- TiV2Te6 in C2/m: r²SCAN+rVV10 Ti-site μ<sub>spin</sub> magnitude (incl. SOC) 0.20 Bohr magnetons, V-site μ<sub>spin</sub> magnitude (incl. SOC) 1.71 Bohr magnetons, total m<sub>s</sub> (with SOC) 3.26 μB per formula unit
- Cs2TeBr2F4 in I4/mmm: r²SCAN+rVV10 DOS effective mass m<sub>d</sub>* of the conduction band 6.4 m_0, CB effective density of states at 300 K 4e+20 cm⁻³, energy distance from the lowest conduction band to the next 1.79 eV, effective mass of a hole (m*<sub>h</sub>) 1.2 m_0, valence band DOS mass 4.4 m_0, effective density of states for holes at T = 300 K 2.3e+20 cm⁻³
- MnIr2 in Pnma: r2SCAN partial DOS of Mn 3d states at E<sub>F</sub> per eV and Mn atom 0.41, partial DOS of Ir 5d states at E<sub>F</sub> per eV and Ir atom 0.78
- Na2CaPuCl8 in P2/m: r²SCAN+U total magnetic moment per atom 0.33 μB/atom
- Rb<sub>3</sub>K<sub>4</sub>O<sub>2</sub>I<sub>3</sub> in Immm: r²SCAN+rVV10 occupation n_5p per I atom 5.7, occupied I 5p band centre relative to the VBM -3.81 eV
- Al<sub>2</sub>WO<sub>6</sub> in P4<sub>2</sub>/mnm: r²SCAN shifted to the HSE06 gap photon energy at which the direct absorption coefficient reaches 1 μm⁻¹ 4.07 eV, calculated absorption threshold measured from the band-gap energy 1.02 eV, photon energy at which the direct absorption coefficient reaches 10 μm⁻¹ 4.72 eV, absorption coefficient at 589 nm from direct transitions 0.00 per μm, photovoltaic efficiency limit of a 0.5 μm film from direct optical transitions 0.2 %
- YAuS2 in P63/mmc: HSE06 calculated smallest valence-to-conduction band separation at the same k-point 3.00 eV, calculated electronic band gap E<sub>g</sub> with SOC included 2.42 eV, calculated minimum vertical band gap in the presence of SOC 2.86 eV
- UNF in P4/nmm: HSE06 calculated smallest valence-to-conduction band separation at the same k-point 2.44 eV
- La2FeGe4 in Amm2: r2SCAN shear elastic modulus 44.0 GPa, Young modulus 110 GPa, Poisson coefficient 0.25, density ρ 6.62 g/cm³, bulk modulus (K) 74.3 GPa, universal anisotropy index (5G_V/G<sub>R</sub> + K<sub>V</sub>/K<sub>R</sub> − 6) 0.43
- Li<sub>2</sub>CrO<sub>2</sub> in Immm: r²SCAN+U avg. Bader charge (Li) 0.88 e, avg. Bader charge (Cr) 1.30 e, avg. Bader charge (O) -1.53 e
- Cu2At3 in Imm2: r²SCAN+rVV10 ε<sub>2</sub>^inter(0.5 eV) 19, ε<sub>2</sub>^inter(0.75 eV) 6.8, ε<sub>2</sub>^inter(1 eV) 1.9, ε<sub>2</sub>^inter(1.25 eV) 0.92, ε<sub>2</sub>^inter(1.5 eV) 0.70, ε<sub>2</sub>^inter(2 eV) 0.91
- ordered Ag<sub>2</sub>Te<sub>0.5</sub>Se<sub>2.5</sub> in I4/m: r2SCAN principal EFG component V<sub>zz</sub> at the Ag site 1.35 ×10²¹ V/m², asymmetry parameter η of the Ag EFG tensor 0.94, principal EFG component V<sub>zz</sub> at the Te site -16.6 ×10²¹ V/m², asymmetry parameter η of the Te EFG tensor 0.00
- LaCuZr2N4 in Cmcm: r2SCAN average volume of lanthanum atoms by Bader partitioning 18.0 Å3, average volume of copper atoms by Bader partitioning 10.0 Å3, average volume of zirconium atoms by Bader partitioning 11.0 Å3, average volume of nitrogen atoms by Bader partitioning 13.3 Å3
- Pd<sub>2</sub>PtAs in Cmcm: r2SCAN CIE L* 78, redness (a*) 1, yellowness (b*) 7, CIELAB chroma C* 7
- Sc<sub>4</sub>CoRu<sub>2</sub>In in R-3m, ruthenium-99 Mössbauer spectra: r2SCAN chemical isomer shift of Ru relative to ruthenium metal 0.00 mm/s, Ru quadrupole coupling constant -0.07 mm/s, principal EFG component V<sub>zz</sub> at the Ru site -0.96 ×10²¹ V/m², asymmetry parameter η of the Ru EFG tensor 0.57
- Pd<sub>7</sub>GaP<sub>2</sub> in I4/mmm: r2SCAN ρλ figure of merit along the worst transport axis 21.0 ×10⁻¹⁶ Ω m²